* Sr8Ti5Re3O24 [Pm-3m, no. 221]: r2SCAN+U, by a search for non-collinear orders net magnetic moment (non-collinear calculation) 0.00 μB per formula unit
* Li6MgNiCr6O14 [R-3]: r2SCAN+U enthalpy of formation -2.36 eV atom⁻¹
* PdRuMoO6 [P1, no. 1]: r2SCAN V/N 11.5 Å³/atom
* Ca2Sb2O7 [P21, no. 4]: HSE06 theoretical VBM–CBM gap 2.09 eV; vs expt.: Ca2Sb2O7 (weberite, Imma): band gap 3.9 eV